{"formula": "amorphous Ga-Zn oxide (Ga:Zn = 1:5)", "case": "Zn atom (neighbours O at 1.87, 1.91 and 2.00 Å; nearest metal Zn at 2.87 Å; 4.93 Å from the defect) at an O vacancy holding one H (charge 0; as H on metal; the missing O was bonded to 4 Zn; nearest metals Zn at 1.8 Å, Zn at 1.8 Å, Zn at 2.2 Å, Zn at 2.7 Å and Zn at 3.3 Å)", "xc": "HSE06 on r²SCAN geometries", "remark": "not checked against measurements; a learned potential made the glass; it may ionize in a larger cell; the isotropic part lacks core polarization; this form is never the stable one in HSE06", "a_iso(⁶⁷Zn) [MHz]": 11.2, "principal ⁶⁷Zn hyperfine coupling constant of smallest magnitude [MHz]": 10.9, "intermediate-magnitude principal component of the zinc-67 hyperfine interaction [MHz]": 11.2, "principal value of A(⁶⁷Zn) with the largest magnitude [MHz]": 11.5}
{"formula": "non-crystalline InGaZnO₄", "case": "Zn atom (neighbours O at 1.92, 1.96 and 1.97 Å; nearest metal Ga at 2.94 Å; 1.75 Å from the defect) with the most spin in its sphere at an O vacancy (charge +1; the missing O was bonded to 3 In and 1 Zn; nearest metals Zn at 1.8 Å, In at 2.2 Å, In at 2.4 Å, In at 2.5 Å and Zn at 3.0 Å)", "xc": "LAK on r²SCAN geometries", "remark": "not checked against measurements; a learned potential made the glass; the isotropic part lacks core polarization; this form is never the stable one in HSE06", "a_iso(⁶⁷Zn) [MHz]": 315, "principal ⁶⁷Zn hyperfine coupling constant of smallest magnitude [MHz]": 303, "intermediate-magnitude principal component of the zinc-67 hyperfine interaction [MHz]": 304, "principal value of A(⁶⁷Zn) with the largest magnitude [MHz]": 337}